Compound & Space group & System & Functional & Remark & Result \\
\hline
SiO2(101) (α-cristobalite, 4.9 NH2/nm²) & - & band of the N-H stretch of weakly hydrogen-bonded NH bonded to two Si (one mode per cell) at the reacting site after the step N-H* + SiMe3(NMe2) → N-SiMe3* + HNMe2, 1.6 nm² per periodic cell & PBEsol & one of several forms of this termination; the product may have lower forms & average bond length for the stretching mode 1.040 Å \\
SiI2 on the Si-terminated IrSi(011) surface (axes b < a < c) & - & - & detailed balance with unit sticking on r2SCAN+rVV10//rev-vdW-DF2 & the same calculation in rev-vdW-DF2 missed its lab check on binding energies & log10 of the rate constant for desorption in s⁻¹ at 200 °C -22.4; log10 of the rate constant for desorption in s⁻¹ at 300 °C -15.4; log10 of the rate constant for desorption in s⁻¹ at 400 °C -10.6 \\
hexagonal GaN & P6_3mc & S solute atom at an N lattice site near the I1 SF on (0001), defect charge of +1 & HSE06 on r2SCAN geometries & not checked against measurements & dopant segregation energy at the site closest to the fault plane, taken from the side of the polar fault with the lower dopant energy, negative values meaning segregation is favored 0.016 eV; minimum segregation energy over sites near the planar fault, for the side of the polar fault on which the defect has the lower energy, negative if bound to the fault -0.027 eV \\
reaction Ta(CH3)3Cl2(g) + 2 SiH3N(CH3)2(g) → TaSi2(s) + 2 CH3NCH2(g) + 3/2 H2(g) + 3 CH4(g) + 2 HCl(g) & - & - & CCSD(T) with measured sublimation enthalpies and rev-vdW-DF2's formation energy of the solid & - & ΔrH(298 K) -0.23 eV \\
O2 on an a-InGaZnO4 surface with an OH density of 6.9 nm⁻² & - & adsorbed without dissociation, 0.86/nm² & r2SCAN+rVV10 & one small patch, and a learned potential made the glass; the surface is metastable, as it has a lower form & net QTAIM charge of the adsorbate -0.04 e; vacuum level shift upon adsorption 0.07 eV; modulus of the adsorbate's Hirshfeld-projected spin magnetic moment 1.95 Bohr magnetons \\
cubic MgO & Fm-3m & pure shear stress on the (111) plane in the [11-2] direction & r2SCAN & past the first instability in r2SCAN & Mg-O bond length (most elongated bond of this type) under a shear strain of 42% 2.484 Å; Mg-O bond length (most elongated bond of this type) under a shear strain of 45.5% 2.527 Å; Mg-O bond length (most elongated bond of this type) under a shear strain of 49% 2.571 Å \\
HfO2(-111) (monoclinic, hydroxylated, 2.3 terminal OH nm⁻² + 2.3 bridging OH nm⁻²) & - & Br atom (in Br3Hf; bonded to Hf) of the adsorbed product of the step O-H* + HfBr4 → O-HfBr3* + HBr, 0.76 nm⁻² coverage & PBEsol ΔSCF on r2SCAN+rVV10 geometries & its lab check passed, but had no case like this; the product may have lower forms & EB(Br 3d5/2) (adsorbate-free surface E_vac = 0, calibrated to one experimental line) 74.00 eV \\
Si–N bond rupture upon H3PO4 attack on the silicon nitride model compound SiH(OH)2-NHSiH3 in aqueous media & - & 1 M etchant, 3 more waters treated explicitly, associative channel & LC-ωPBE-D3(BJ)/SMD//B3LYP-D4 & this method missed its lab check; ωB97M-V's Si-N barriers are far below those from measured etch rates & effective activation Gibbs energy at 25 °C (maximum rise above the lowest preceding minimum, reactants included) 40.9 kJ/mol; lg(k/s⁻¹) per bond from Eyring theory at 25 °C and c(etchant) = 1 mol/L 5.6 \\
gaseous MoCl2Br3 & - & name: tribromodichloromolybdenum & ωB97M-V//ωB97X-D3(BJ) & not checked against measurements; a ground state's spin is unsure & IP_ad 9.23 eV \\
I atom elimination from VI4 upon gas-phase electron capture to leave the VI3⁻ anion & - & - & r2SCAN-D4//ωB97X-D3(BJ) & not checked against measurements & reaction threshold energy from thermochemistry at 0 K -0.97 eV \\
AlMe2Cl adsorbed on bare θ-TaN(0001), ending in Ta & - & adsorbed without dissociation, 1.12/nm² & rev-vdW-DF2 & the surface is metastable, as it has a lower form; at best metastable, as a reacted form is lower in r2SCAN+rVV10 & length of the shortest adsorbate-to-surface Al-Ta bond 2.74 Å \\
O vacancy with 2 N in place of 2 O beside it near the interface of amorphous HfO2 on amorphous InGa3Zn2O8 & - & d_int = 0.2 Å (in a-HfO2, from interface #1) & HSE06 & one site in one model; the defect moves or rebonds away from this site; this method missed its lab check & isotropic HFCC (14N) of the atom with the largest spin population, charge state +3 39.4 MHz \\
cubic Al3Sc & Pm-3m & Ir-on-Al substitution & r2SCAN + defect scattering theory & not checked against measurements & residual resistivity per atomic percent in the dilute limit 22.6 μΩ cm per at.% \\
clean Si(001)-2×1 with −1.5% in-plane biaxial strain & - & reaction Si2H6(g) → Si2H5* + H* (dissociative adsorption) at the two atoms of one dimer (bare Si and bare Si), in-plane supercell area 2.29 nm² & r2SCAN+rVV10 & - & interatomic distance of the newly created Si-Si bond in the reaction product 2.34 Å; H-Si bond length of the newly formed bond in the product 1.49 Å \\
Ga-substituted wurtzite Al0.67Sc0.33N (8.33% cation-site substitution) & - & Al28Sc16Ga4N48 SQS (one configuration), (0001) film strained biaxially by 0%, homogeneous +P to -P or reverse switching through the layered hexagonal structure & r2SCAN+rVV10 & - & ½ΔP on switching, c-axis component 111.5 μC/cm2; average relative displacement of anions and cations on polarization reversal 1.069 Å; mean effective charge of an anion over its switching displacement -3.02 e \\
solid Hf(C11H19NSi)Cl2 (C11H19NSi has SMILES CC(C)(C)[N-][Si](C)(C)c1ccc[cH-]1) & - & ordered P-1 representation of a disordered molecular crystal, 2-formula-unit primitive cell, hypothetically packed as in the analogous Ti compound & rev-vdW-DF2 & - & volumetric mass density 1.938 g/cc \\